optB88-vdW//rev-vdW-DF2 predicts that the reaction Si2H6* → 2 SiH3* on Mo(110) precovered with 5.3 Cl per nm² (1.12 nm² cell) (remark: the same calculation in rev-vdW-DF2 missed its lab check on clean surfaces' barriers; the layer rearranges into a higher form than its reference, and a lower one may exist) has a transition-state energy relative to the separately adsorbed products of 0.94 eV and an E_a,app (from the gas-phase reactant) of -1.95 eV.
rev-vdW-DF2 predicts that the reaction Ru(acac)2(CO)2* → Ru(CH3C(O)CHC(CH2)O)(acac)(CO)2* + H* on Ru(0001) precovered with 15.7 Si per nm² (1.59 nm² cell, acac: acetylacetonate) (remark: this method missed its lab check on clean surfaces' barriers; an adsorbed state may be short-lived; the search may have missed a lower arrangement of the layer; the barrier may be too low, as DFT didn't follow the whole path) has a transition-state energy relative to the separately adsorbed products of 2.91 eV.